Simulation summary

## rhombohedral PbSb2Te4 (space group R-3m, No. 166), temperature: 300, mass of: Sb, mass: 209.0
Boltzmann equation in r2SCAN+rVV10, with Sb's mass set to 209 results
free path beyond which half of the heat is carried at 300 K by the Boltzmann equation in r2SCAN, with one element's mass changed: 10.2 nm